Formula, Space group, Method, Result
Hg2Mg3Se3Te2, "Cm, monoclinic", r²SCAN, volume 30.1 Å³ per atom
Eu2AgAuAs2, "P-6m2, hexagonal", MS-PBEl, net moment 2.33 μB per atom
U2PN2, "P-3m1, trigonal", LDA, volume 15.3 Å³ per atom
ordered HgSe0.375Te0.625, "P3m1, trigonal", HSE06, theoretical band gap 0.00 eV